Task: estimate the DFT (PBEsol) result for Ta2ZnC [R-3m, no. 166] (cell parameters taken from Mo2ZnC).
Answer: incompressibility 270 GPa

Task: estimate the MACE-MPA-0 (machine-learned potential) result for ScPd2Sb [Fm-3m, no. 225] (remark: doubtful: the cell is unstable against strain in DFT).
Answer: incompressibility 117 GPa

Q: What does r2SCAN meta-GGA give for TaNbCo4 [P-3m1, no. 164]?
A: The incompressibility is 180 GPa.

Task: estimate the DFT (PBEsol) result for Sb4N6Se [Pnnm, no. 58] (remark: doubtful: it relaxed to a cell whose proportions differ from the given one's by over 8%).
Answer: incompressibility 23 GPa

Q: What does r2SCAN meta-GGA give for Mn5Al6 [Immm, no. 71]?
A: The incompressibility is 100 GPa.

Task: estimate the r2SCAN+rVV10 result for Sr2CdZnO2S2 [P3m1, no. 156].
Answer: incompressibility 70 GPa

Task: estimate the MACE-MPA-0 (machine-learned potential) result for Na2TeO4 [Cmcm, no. 63].
Answer: incompressibility 34 GPa

Task: estimate the HSE06 hybrid DFT result for HfZrTi2Ni2Ru2 [P-4m2].
Answer: incompressibility 185 GPa

Task: estimate the r2SCAN meta-GGA result for ZrRhGa [P-6m2, no. 187].
Answer: incompressibility 158 GPa

Q: What does SevenNet-0 (machine-learned potential) give for Co2PdFe9 [P4/mmm, no. 123]?
A: The incompressibility is 240 GPa.

Task: estimate the r2SCAN meta-GGA result for Al4GaSb5 [I-4, no. 82].
Answer: incompressibility 55 GPa

Q: What does DFT (PBEsol) give for Ta3Al [P4/mmm, no. 123] (cell parameters taken from V3Al)?
A: The incompressibility is 422 GPa.